Simulation summary

AlCrTaO6 (P42nm)
functional: r2SCAN+U
conduction-band effective mass parallel to the ab plane: 6.8 mₑ
electron m* (∥ c): 4.3 mₑ

PdSnAs (P21/c), 119Sn Mössbauer spectrum
functional: DFT-r2SCAN
δ(Sn) relative to CaSnO3 or SnO2: 2.22 mm/s
quadrupole splitting ΔEQ of Sn: 1.02 mm/s
main component Vzz of the EFG tensor at Sn: 10.7 ×10²¹ V/m²
asymmetry parameter η of the Sn EFG tensor: 0.98

Rb4IrO6 (R-3c, no. 167)
functional: DFT-r2SCAN
minimum Ir–O interatomic distance: 1.88 Å
minimum Rb–O interatomic distance: 2.74 Å

Cs2Pd3ScF12 (R-3m, no. 166)
functional: DFT-r2SCAN
minimum Sc–F interatomic distance: 2.01 Å
minimum Pd–F interatomic distance: 2.08 Å
minimum Cs–F interatomic distance: 3.23 Å